Computed values

Calculations on InCuGeSe4 (space group I-4) with HSE06 with spin-orbit coupling yield a calculated band gap of 1.6 eV. In the lab, InCuGeSe4 (tetragonal) shows a band gap of 1.26 eV.

Calculations on Hg3WO6 (space group P-1) with DFT-HSE06 yield a calculated min. direct gap of 2.01 eV.

Calculations on wadeite-type K2Si4O9 with DFT-HSE06 yield a calculated band gap of 6.7 eV.

Calculations on W2CaO6 (space group Pnma) with r2SCANh yield a calculated band gap of 0.0 eV.

Calculations on NiPt2Ge (space group Fmmm) with anisotropic Eliashberg theory in r2SCAN yield a superconducting transition temperature from anisotropic Eliashberg theory with the r2SCAN functional of 0.0 K.

Calculations on MgBeSe2 (space group I-42d) with Boltzmann equation in r2SCAN+rVV10 yield a wave-like tunneling fraction of the lattice thermal conductivity at 300 K from the Boltzmann transport equation with r2SCAN of 0.80 %, a r2SCAN Boltzmann-transport lattice thermal conductivity anisotropy (highest/lowest direction) at 300 K of 1.14, a 300 K lattice thermal conductivity (LTC) in the lowest-κ direction from r2SCAN Boltzmann transport calculations of 17.01 W/m-K, a mean fractional phonon linewidth at T = 300 K from r²SCAN Boltzmann transport calculations of 0.59 % and a Tr(κ_L)/3 at 300 K from DFT (r2SCAN) and the Boltzmann transport equation of 18.62 W/m-K.

With Boltzmann equation in r2SCAN+rVV10, with Te's mass set to 32.1, we obtain for SnBeCu2Te4 (space group I-4) (temperature: 300, mass of: Te, mass: 32.1) a wave-like tunneling fraction of the lattice thermal conductivity at 300 K from the Boltzmann transport equation in r2SCAN with the mass of one element altered of 0.94 %, a relative weight of four-phonon processes in the scattering of heat-conducting phonons at 300 K after changing the mass of one atomic species (r2SCAN Boltzmann transport) of 12.1 %, a mean free path Λ_50 at which the normalized cumulative κ_lat reaches 0.5 (r²SCAN BTE, one element's mass modified, T = 300 K) of 293.7 nm, a lattice thermal conductivity along the a axis at 300 K from the Boltzmann transport equation in r2SCAN with the atomic mass of one element changed of 9.75 W/m-K, a b-axis lattice thermal conductivity at 300 K (BTE, r2SCAN) with the atomic mass of one element changed of 9.75 W/m-K and a κ_L along c at 300 K (r2SCAN BTE, mass of one atomic species changed) of 9.04 W/m-K.

Calculations on IrSc3O6 (space group R-3) with Meep, on r2SCAN with the gap of HSE06 yield a wire-grid polarizer extinction ratio at 193 nm of 5.5 dB and a wire-grid polarizer transmittance at 193 nm of 63 %.